DFT results

- La2FeAlC (P4/mmm): PBEsol+DMFT largest long-lived d-shell local moment in the paramagnetic state 0.980 Bohr magnetons, largest instantaneous d-electron local moment 2.040 Bohr magnetons, quasiparticle mass renormalization 1.994
- β-Ga2O3 (C2/m), Ni substituting for Ga (6-fold site), 12.5% Ni: r2SCAN+rVV10 total spin moment m_s of the cell 1 Bohr magnetons, largest atomic spin magnetic moment 0.881 Bohr magnetons
- TiCoAl2 (R3m): EAM (force field) (remark: doubtful: it relaxed to a cell whose proportions differ from the given one's by over 8%) minimum optical phonon frequency ω_min at the Γ point (imaginary modes negative) 93.78 1/cm
- Ti2NbAl3 (Cmmm), (100) surface, 9.9 Å film: MS-PBEl electronic DOS in a window of about ±0.2 eV centered on the Fermi energy 0.722 states/eV per atom